DFT results

Task: estimate the r²SCAN result for TmLuCu2O2Se2 in P4mm.
Answer: quadrupole coupling size (Cu) 3.55 MHz, highest NQR line (Cu) 1.78 MHz, field gradient Vzz (O) 0.89 ×10²¹ V/m², field gradient's asymmetry (O) 0.68, quadrupole coupling size (O) 0.553 MHz and highest NQR line (O) 0.154 MHz

Q: What does r²SCAN give for NaOCN (sodium cyanate) in R3m?
A: The quadrupole coupling size (N) is 0.489 MHz and the highest NQR line (N) is 0.367 MHz.